First-principles data

1. diamond(111), with one H on each top C atom, surface C atom (bonded to H and 3 C; level with the surface's top heavy atom; one of 16 alike): r2SCAN ΔSCF on r2SCAN+rVV10 geometries core-level C 1s binding energy (from the vacuum level, calibrated to one measured line) 288.34 eV, core-level C 1s binding-energy shift (relative to the substrate's own line) 0.15 eV, initial-state part of the C 1s shift (relative to the substrate's own line) -0.18 eV, final-state (screening) part of the C 1s shift (relative to the substrate's own line) 0.33 eV
2. bare Ru(0001), C atom (bonded to H and 2 N, and to Ru of the surface) of intact adsorbed imidazole, coverage 0.99 per nm²: PBEsol ΔSCF on r2SCAN+rVV10 geometries (remark: its lab check passed, but had no case like this) core-level C 1s binding energy (from the Fermi level, calibrated to one measured line) 285.94 eV
3. amorphous SiO2 with 4.1 OH groups/nm², C atom (in C2H5S; bonded to 3 H and C) of the adsorbed product of the step OH* + EtSH → SEt* + H2O, adsorbed at an areal density of 0.69/nm²: HSE06 ΔSCF on r2SCAN+rVV10 geometries (remark: its lab check passed, but had no case like this; one small patch, and a learned potential made the glass; the surface is metastable, as it has a lower form; the product may have lower forms) core-level C 1s binding energy (from the vacuum level of the adsorbate-free surface, calibrated to one measured line) 290.42 eV
4. amorphous Si3N4 surface with 4.3 NH2 and 4.3 NH groups per nm², C atom (in C2H4O; bonded to 3 H and C) of reacted MeCHO (inserted into a surface Si-N bond), adsorbed at an areal density of 0.86/nm²: HSE06 ΔSCF on r2SCAN+rVV10 geometries (remark: its lab check passed, but had no case like this; one small patch, and a learned potential made the glass; the surface is metastable, as it has a lower form; other products may be lower) core-level C 1s binding energy (from the vacuum level of the adsorbate-free surface, calibrated to one measured line) 289.24 eV
5. Ir(111) (clean surface), C atom (in CH3; bonded to 3 H, and to 2 Ir of the surface; one of 2 alike) of reacted SiMe3(NHSiMe3) (split into C4H13NSi2 (on Ir) and 2 × CH3 (on Ir)), adsorbed at an areal density of 0.98/nm²: PBEsol ΔSCF on r2SCAN+rVV10 geometries (remark: its lab check passed, but had no case like this; other products may be lower) core-level C 1s binding energy (from the Fermi level, calibrated to one measured line) 284.55 eV
6. clean α-Al2O3(0001) surface, C atom (bonded to 3 H and Al, and to Al of the surface; one of 3 alike) of intact adsorbed AlMe3, adsorbed at an areal density of 0.73/nm²: r2SCAN ΔSCF on r2SCAN+rVV10 geometries (remark: its lab check passed, but had no case like this; at best metastable, as a reacted form is lower) core-level C 1s binding energy (from the vacuum level of the adsorbate-free surface, calibrated to one measured line) 289.58 eV
7. OH/H-terminated Si(100)-(2×1) (one of each per dimer, all OH on the same side of the dimer row), C atom (in C9H24HfN3; bonded to 3 H and N; one of 3 alike) of the adsorbed product of the step O-H* + Hf(NEtMe)4 → O-Hf(NEtMe)3* + HNEtMe, adsorbed at an areal density of 0.85/nm²: r2SCAN ΔSCF on r2SCAN+rVV10 geometries (remark: its lab check passed, but had no case like this; the product may have lower forms) core-level C 1s binding energy (from the vacuum level of the adsorbate-free surface, calibrated to one measured line) 290.50 eV
8. bare (010) surface of NiSi (space group Pnma, b < a and b < c), C atom (bonded to H and 2 C, and to Ni of the surface; one of 2 alike) of intact adsorbed MgCp2, adsorbed at an areal density of 0.89/nm²: r2SCAN ΔSCF on r2SCAN+rVV10 geometries (remark: its lab check passed, but had no case like this; the thin slab distorts; the surface is metastable, as it has a lower form; partly dissociated, with a bond stretched by over 18%; at best metastable, as a reacted form is lower) core-level C 1s binding energy (from the Fermi level, calibrated to one measured line) 284.23 eV
9. gaseous tris(dimethylamino)silane (SiH(NMe2)3), C atom (bonded to 3 H and N; one of 6 alike), single molecule in vacuum: PBEsol ΔSCF on r2SCAN+rVV10 geometries core-level C 1s binding energy (from the vacuum level, calibrated to one measured line) 291.10 eV, core-level C 1s binding-energy shift (relative to C bonded to 4 H in gaseous CH4) 0.26 eV
10. amorphous HfO2 with 6.7 OH groups/nm², C atom (bonded to 3 H and C) of intact adsorbed BuSH, adsorbed at an areal density of 0.84/nm²: r2SCAN ΔSCF on r2SCAN+rVV10 geometries (remark: its lab check passed, but had no case like this; one small patch, and a learned potential made the glass) core-level C 1s binding energy (from the vacuum level of the adsorbate-free surface, calibrated to one measured line) 289.65 eV
11. clean RuAl(110), C atom (bonded to 2 H, N and C; C-N 1.46 Å, C-C 1.52 Å) of intact adsorbed SiH3(NEt2), adsorbed at an areal density of 1.00/nm²: r2SCAN ΔSCF on r2SCAN+rVV10 geometries (remark: its lab check passed, but had no case like this; at best metastable, as a reacted form is lower) core-level C 1s binding energy (from the Fermi level, calibrated to one measured line) 285.60 eV
12. gaseous bis(cyclopentadienyl)osmium (OsCp2), C atom (bonded to H, 2 C and Os; one of 10 alike), single molecule in vacuum: HSE06 ΔSCF on r2SCAN+rVV10 geometries (remark: its lab check passed, but lacked some of these elements) core-level C 1s binding energy (from the vacuum level, calibrated to one measured line) 290.25 eV, core-level C 1s binding-energy shift (relative to C bonded to 4 H in gaseous CH4) -0.59 eV